compound  space group  functional  wavelength of the reflectance dip [nm]  dip reflectivity R_dip [%]
Zn3AgNi2  No. 123  r2SCAN  460  39
Cu5Pd6Hf  No. 65  r2SCAN  560  57
InAg3Ca2Ge4  No. 115  r2SCAN  570  46
TiTa5Nb2  I4/mmm  r2SCAN  550  39
CuHf3C  No. 63  r2SCAN  420  32
cubic RuSrO3  -  r2SCAN  690  2
TaAg2Se4  No. 111  r²SCAN+rVV10  740  12
CoZrP  No. 194  r2SCAN  400  34
AuCuSrGe2  No. 119  r2SCAN  660  33
Sc2NbC2  R-3m  r2SCAN  440  32
Ir2TiHfSr  No. 119  r2SCAN  390  39
Cu6Sr2P3  No. 189  r2SCAN  520  35
Ag3Al  Imm2  r2SCAN  530  60
AlCu3  No. 123  r2SCAN  560  31
La6Pt13Al4  Im-3m  r2SCAN  470  40
PtPd2Sr4  No. 166  r2SCAN  720  44